Computed values

IrCdSr2O6 (P21/c, No. 14) was studied in r2SCAN, where its ΔH_f equals -1.93 eV atom⁻¹.
Within rev-vdW-DF2, SiAs2Se4 (P2/m, No. 10) (without spin polarization) is found to have a ΔH_f of -0.07 eV atom⁻¹.
Within r²SCAN+rVV10, RhSn3 (Cmce) is found to have a ΔH_f of -0.31 eV atom⁻¹.
SnAuBeCuTe4 (I-4, No. 82) was studied in HSE06+D3, where its ΔH_f equals -0.19 eV atom⁻¹.